compound & symmetry & theory & volume [Å³ per atom] \\
\hline
Mg3Zn7F20 & Cmmm & r²SCAN & 11.3 \\
Ga2 Rh4 Tl1 Zn1 & I4/mmm & r²SCAN & 14.5 \\
Ti2ReBe & P4/mmm & r²SCAN & 14.1 \\
Al3 Nb2 Os1 & P6$_3$/mmc & LDA & 15.0 \\
S5 Sb1 Se1 & P1 & r2SCAN+rVV10 & 28.3 \\
Al3 Be1 C36 Li1 Si33 & Cm & r2SCANh & 10.2 \\
Au2 N4 Zr5 & P$\bar{3}$m1 & r²SCAN & 14.4 \\
Os2 Re2 Y1 Zr1 & C2/m & r²SCAN & 17.6 \\
GaSb5 & P3m1 & r2SCAN+rVV10 & 29.9 \\
Fe1 Ni2 & Cmcm & r²SCAN & 11.0 \\
Bi7 O48 Pt1 Sc7 Sn1 Sr16 & P$\bar{1}$ & r2SCANh & 13.6 \\
Cu5 Sn4 & Imm2 & r²SCAN & 17.6 \\